Simulation summary

r2SCAN+rVV10//rev-vdW-DF2 predicts that CH3CH(CH3)OH* → CH3CH(CH3)O* + H* on Ir(111) precovered with 2.9 CH2CHCH2/nm² (1.03 nm² cell) (remark: the same calculation in rev-vdW-DF2 missed its lab check on clean surfaces' barriers; any barrier to entering the layer is left out) has an Ea,app (from the gas-phase reactant) of -0.17 eV. rev-vdW-DF2//r2SCAN+rVV10 gives CF2 adsorbed on H-terminated Ge(111), with one H on each top Ge atom (coverage 0.80 per nm², reacted: CHF2 (with H from the surface, on Ge)) (remark: not checked against measurements; other products may be lower) a reactive adsorption energy relative to the gas-phase molecule (negative = exothermic) of -2.57 eV.